Within LDA, rhombohedral MnFeCo3Ni3 in R-3m, No. 166 is found to have a density of states within about 0.2 eV of the Fermi level of 1.347 states/eV per atom, a spin polarisation near the Fermi level of 0.36 % and a largest spin moment on one atom of 2.550 μB.
Within PBE, orthorhombic TiMo2NbO8 in Cmm2, No. 35 is found to have a density of 5.644 g/cm³, a mean distance to the nearest neighbour of 1.967 Å, a lattice constant a of 6.779 Å, a lattice constant b of 6.889 Å, a lattice constant c of 5.804 Å and a mean distance from the Mo site to its 6 nearest neighbours of 2.013 Å.
triclinic Cd3Br4Cl2 in P-1, No. 2 ((100)-plane biaxial strain: -2.4%) was studied in r²SCAN+D3(BJ), where its mean electron mass equals 0.31 electron masses.
Within rev-vdW-DF2, trigonal Pb2Si4C3Ge3 in P3m1, No. 156 (pressurized to 0.5 GPa) is found to have a lattice constant a of 3.410 Å, a lattice constant c of 21.30 Å, a density of 6.041 g/cm³, a mean distance to the nearest neighbour of 2.150 Å, a shortest distance from Ge to its first shell of neighbours of 2.294 Å and a longest distance from Ge to its first shell of neighbours of 2.794 Å.